Calculated properties

## PuCaBa2O6 (C2/m)
r²SCAN+U results
formation energy: -3.1 eV/atom
measured: PuCaBa2O6 (phase not stated): formation enthalpy -3067.5 kJ/mol, or -3.1793 eV/atom (single crystal, 298.15 K)

## Ga3PdCa2 (P63/mmc)
r²SCAN results
formation energy: -0.7 eV/atom

## Pt2B (Pnma)
r²SCAN results
formation energy: -0.2 eV/atom

## CdRb2I2Cl2 (I4/mmm)
r²SCAN+rVV10 results
formation energy: -1.7 eV/atom

## Pt2MnHf (P4/mmm)
r²SCAN results
formation energy: -0.9 eV/atom

## WSi (P213)
r²SCAN results
formation energy: -0.2 eV/atom

## Y3Ca (P-6m2)
r²SCAN results
formation energy: 0.0 eV/atom

## CoHf3N (Cmcm)
r²SCAN results
formation energy: -1.0 eV/atom

## NbMn2P12 (C2/c)
r²SCAN results
formation energy: -0.4 eV/atom

## Ca2Ni16In (R3m)
r²SCAN results
formation energy: 0.0 eV/atom

## Co3K8O8 (C2/m)
r²SCAN+U results
formation energy: -1.4 eV/atom

## C11H10Cl2N2 (Cc)
r²SCAN+rVV10 results
formation energy: -0.1 eV/atom

## C8H9Cl2NO4 (P-1)
r²SCAN+rVV10 results
formation energy: -0.4 eV/atom

## AcZnSbO5 (C2/c)
r²SCAN results
formation energy: -2.4 eV/atom

## CaY2HfAs4 (P2/m)
r²SCAN results
formation energy: -1.5 eV/atom

## C6H4ClN3O4 (P21)
r²SCAN+rVV10 results
formation energy: -0.2 eV/atom